r2SCAN+rVV10 predicts that Cr₂TiTe₂S₄ (Cm) has a magnetic moment per atom of 0.55 μB per atom.
optB88-vdW gives a (110) slab of Zn₃Ni₇ (C2/m) (10.3 Å thin film) a magnetic moment per atom of 0.20 μB per atom.
PBEsol gives BaSrRu2Te2O12 (C2) a magnetic moment per atom of 0.22 μB per atom.
HSE06 predicts that a (11-20) slab of Ni₂PtCo₃ (P3m1) (3.8 Å thin film) has a magnetic moment per atom of 1.44 μB per atom.
HSE06 predicts that CoRuHfSc (P4mm) (remark: doubtful) has a magnetic moment per atom of 0.08 μB per atom.
r2SCAN predicts that the (110) surface of MnRh2Ga (Fm-3m) (6.3 Å film) has a magnetic moment per atom of 1.15 μB per atom.
PBEsol predicts that a film, in (0001) orientation, of CuPt₂ (~13 Å thick, outermost Pt replaced by Ni) has a magnetic moment per atom of 0.21 μB per atom.
HISS gives a 2D form of MnSbTe (P3m1) (N = 3 layers) a magnetic moment per atom of 0.98 μB per atom.
r2SCAN gives Mn₃RhSe₈ (P-3m1) a magnetic moment per atom of 0.70 μB per atom.
HSE06 gives a (100) slab of PdPtCo₂ (P4/nmm) (8.0 Å thin film) a magnetic moment per atom of 1.29 μB per atom.
HSEsol gives a (100) slab of NiCoFeMn (I-4m2) (3.5 Å thin film) a magnetic moment per atom of 2.50 μB per atom.
HSE06 predicts that a 2D form of WFeO₄Cl (P4/nmm) (N = 2 layers) (remark: not the ground state) has a magnetic moment per atom of 0.71 μB per atom.
r2SCAN gives the (11-20) surface of NiGeO3 (R-3) (9.9 Å film) a magnetic moment per atom of 0.40 μB per atom.
PBEsol predicts that Ga₂Ni₃Mn (P-3m1) has a magnetic moment per atom of 0.64 μB per atom.
PBEsol gives the (110) surface of MoMnFeGa (F-43m) (4.1 Å film) a magnetic moment per atom of 0.83 μB per atom.
HSE06 predicts that AlNdGe₂ (P-3m1) has a magnetic moment per atom of 0.98 μB per atom.
HSE06 predicts that a (11-20) slab of NiCo₄Fe (P3m1) (4.9 Å thin film) (remark: doubtful: the cells may differ in a second way, such as a distortion that only some of them made, so their differences needn't come from the stated change) has a magnetic moment per atom of 2.00 μB per atom.
optB86b-vdW+SOC predicts that a film, in (001) orientation, of RhNb (~11 Å thick, outermost Nb replaced by V) has a magnetic moment per atom of 0.28 μB per atom.
HSE06 gives Au₃V (Pm-3m) a magnetic moment per atom of 0.81 μB per atom.
PBEsol predicts that Ni₈Pt₂FeMn (C2/m) has a magnetic moment per atom of 0.99 μB per atom.
r2SCAN predicts that a (11-20) slab of Ni₄Co₂Fe (R3m) (6.1 Å thin film) has a magnetic moment per atom of 1.42 μB per atom.
PBEsol gives a (110) slab of AlCo₂Si (P4/mmm) (3.8 Å thin film) (remark: doubtful) a magnetic moment per atom of 0.33 μB per atom.
SOGGA predicts that a (10-10) slab of Ga₃FeNb₂ (P6₃/mmc) (4.4 Å thin film) has a magnetic moment per atom of 0.22 μB per atom.
HSE06 predicts that YMn2GeSi (I4mm) has a magnetic moment per atom of 1.40 μB per atom.